{"compound": "α-cristobalite SiO2(101) with 4.9 single silanols per nm²", "system": "reaction O-WCl4* + Si2H6 → O-WHCl3* + SiH2(SiH3)Cl (ligand swap with a co-reactant; following O-H* + WCl5 → O-WCl4* + HCl; the grafted W is bonded to one O and one OH of the surface), 1.63 nm² cell", "method": "transition-state theory on HSE06-D3(BJ)//r²SCAN+rVV10", "remark": "not checked against measurements; the reference surface relaxed to a lower form", "log10 of the reaction rate per free site in s⁻¹ from the gas at 1 Torr and 100 °C": -3.1, "log10 of the reaction rate per free site in s⁻¹ from the gas at 1 Torr and 200 °C": -1.9, "log10 of the reaction rate per free site in s⁻¹ from the gas at 1 Torr and 300 °C": -1.1, "log10 of the reaction rate per free site in s⁻¹ from the gas at 1 Torr and 400 °C": -0.5, "log10 of the rate constant in s⁻¹ from the adsorbed state at 100 °C": 1.8, "log10 of the rate constant in s⁻¹ from the adsorbed state at 200 °C": 4.1}
{"compound": "hydrogen-terminated germanium (111) with one Ge-H bond per top-layer atom", "system": "etch step (*Ge)3Ge(OH) + H2O(g) → (*Ge)2Ge(OH)2 + *GeH (H2O breaking the Ge-Ge back bond), periodic slab with a lateral area of 1.25 nm²", "method": "transition-state theory on HSE06-D3(BJ)//r²SCAN+rVV10 with a ωB97M-V cluster correction", "remark": "r2SCAN+rVV10 missed its lab check on barriers", "log10 of the reaction rate per free site in s⁻¹ from the gas phase at 1 Torr and 25 °C": -28.9, "log10 of the reaction rate per free site in s⁻¹ from the gas phase at 1 Torr and 250 °C": -15.6, "log10 of the reaction rate per free site in s⁻¹ from the gas phase at 1 Torr and 600 °C": -8.4, "log10 of the rate constant in s⁻¹ for reaction from the adsorbed state at 25 °C": -23.6, "log10 of the rate constant in s⁻¹ for reaction from the adsorbed state at 250 °C": -8.3, "log10 of the rate constant in s⁻¹ for reaction from the adsorbed state at 600 °C": -0.2}
{"compound": "clean Si(111) (2×2) surface with adatoms and rest atoms", "system": "etch step CH3Cl(g) → CH3 (on 1 Si) + Cl (on 1 Si) (CH3Cl breaking its C-Cl bond), lateral cell area of 1.54 nm²", "method": "transition-state theory on r²SCAN+rVV10", "remark": "not checked against measurements", "log10 of the reaction rate per free site (s⁻¹) from the gas at 1 Torr and 25 °C": 0.8, "log10 of the reaction rate per free site (s⁻¹) from the gas at 1 Torr and 250 °C": 1.2, "log10 of the reaction rate per free site (s⁻¹) from the gas at 1 Torr and 600 °C": 1.7, "log10 of the rate constant (s⁻¹) from the adsorbed state at 25 °C": 5.1, "log10 of the rate constant (s⁻¹) from the adsorbed state at 250 °C": 7.8, "log10 of the rate constant (s⁻¹) from the adsorbed state at 600 °C": 9.2}